compound  case  functional  remark  length of the shortest ruthenium–ruthenium bond [angstrom]  longest Ru–Ru bond length [angstrom]  Ru(surface)-W(adsorbate) bond distance [angstrom]
bare Ru(0001)  surface Ru atom (bonded to 9 Ru, and to W of the adsorbate; level with the adsorbate-free surface's top heavy atom; one of 2 alike) beside the adsorbed product of the step W(CO)5* → W(CO)4* + CO* (earlier: W(CO)6 dissociates at its bond to CO), coverage 0.99 per nm²  r2SCAN+rVV10  the product may have lower forms  2.57  2.75  3.28